Compound; System; Theory; Remark; ¹⁷O NMR quadrupolar coupling parameter C_Q [MHz]; EFG asymmetry parameter η
low-density a-InGaZnO4 (ρ = 5.24 g/cm³); "O atom (bonded to 3 In and 1 Ga; to 2 In and 1 Ga without the defect; 3.27 Å from the defect) at interstitial H (charge -1; as H on metal; nearest metals Ga at 1.5 Å, Zn at 2.7 Å, Ga at 2.8 Å, Ga at 3.0 Å and In at 3.0 Å)"; r²SCAN; "such values missed their lab check; a learned potential made the glass; usually not the lowest form at this charge"; 1.94; 0.74